formula, space group, case, method, result
orthorhombic BiSbSe3, Pnma, -, r2SCAN+rVV10, band gap pressure coefficient -120 meV/GPa; calculated volume deformation potential of the band gap aV 3.23 eV; calculated direct-gap volume deformation potential aV 3.16 eV; bulk modulus under hydrostatic loading 26.9 GPa
Ni3Ir2, R-3m, -, r²SCAN, bare intraband plasma frequency ħω_p 6.58 eV; −Re(ε)/Im(ε) at a wavelength of 633 nm 0.55; solar energy absorption of an opaque layer 26 %; visible light transmittance of a 10 nm film 14 %; mean interband ε″ (800–2500 nm) 58
C₁₄H₁₂Ag₂N₂O₄, "C2/c, monoclinic", -, r2SCAN+rVV10 shifted to the HSE06 gap, refractive index for 589 nm light polarised at an angle of 24° to the a-axis 1.69; principal index of refraction at λ = 589 nm with vibration direction 40° from c 1.94; index of refraction along b at a wavelength of 589 nm 2.01
YAgZnAl, F-43m, -, r²SCAN, "aluminum 3p occupation number per atom 2.8; aluminum 3p band centre (filled states only, Fermi level at zero) -3.02 eV"
YMnGe2, Cmmm, -, r²SCAN, net magnetic moment μ 0.89 μ_B/atom
YMn4B, P6/mmm, -, r²SCAN, CIE 1976 lightness 76; a* coordinate in CIELAB color space 1; CIELAB yellow-blue coordinate b* 2; CIELAB chroma C* 2
OsBr3Cl2, P-1, -, HSE, calculated minimum direct band gap 1.49 eV
BiCa₃Br₃, "Pm3̄m, cubic", -, r2SCAN+rVV10, average QTAIM charge of Ca 1.49 e; average QTAIM charge of Bi -1.93 e; average QTAIM charge of Br -0.85 e
CaIrBr6, C2/m, -, r2SCAN+rVV10, formation energy from the elements -0.96 eV atom⁻¹
YRh4Zn3, P4/mmm, -, r²SCAN, partial DOS of Y 4d states at EF per eV and Y atom 0.32; partial DOS of Rh 4d states at EF per eV and Rh atom 0.60; partial DOS of Zn 3d states at EF per eV and Zn atom 0.015
CrMn2Ir5, Pbam, -, r²SCAN, formation energy from the elements -0.28 eV atom⁻¹
CsNa2SbCl6, R3, 121Sb Mössbauer spectrum, r2SCAN+rVV10, isomeric shift of Sb referred to InSb -10.12 mm/s; antimony nuclear quadrupole coupling e²Qq 1.99 mm/s; EFG Vzz (Sb) -4.53 ×10²¹ V/m²; asymmetry parameter of the electric field gradient at Sb 0.00
CaPuO₈Se₂, "P1̄, triclinic", -, r²SCAN, me* at 19° from b 16 m₀; effective electron mass at 9° to the [111] direction 42 m₀
Ag₄Ca₃Sr₂, "P2₁/c, monoclinic", -, r²SCAN, "silver 4d occupation number per atom 9.9; silver 4d band centre (filled states only, Fermi level at zero) -5.06 eV"
Bi4SnSe7, P-3m1, -, r2SCAN+rVV10, EFG Vzz (Sn) -0.008 ×10²¹ V/m²; asymmetry parameter of the electric field gradient at Sn 0.00
RhMg₄Ge, "C2/c, monoclinic", -, r²SCAN, CIE 1976 lightness 81; a* coordinate in CIELAB color space 0.00; CIELAB yellow-blue coordinate b* 4; CIELAB chroma C* 4